First-principles data

hydroxylated (101) surface of α-cristobalite SiO2, 4.9 OH nm⁻², all single silanols, reaction O-La(iPrCp)2* + O3 → O-La(iPrCp)(iPrCpO3)* (oxidant's insertion; following O-H* + La(iPrCp)3 → O-La(iPrCp)2* + iPrCpH; the grafted La is bonded to two O and two OH of the surface), surface supercell of 1.63 nm² | HSE06-D3(BJ)//r2SCAN+rVV10 (remark: not checked against measurements; a barrierless path may exist; a higher saddle may lie on the way; its electronic state is in doubt; one determinant describes ozone poorly; the reference surface relaxed to a lower form) | ETS relative to separated reactants 0.37 eV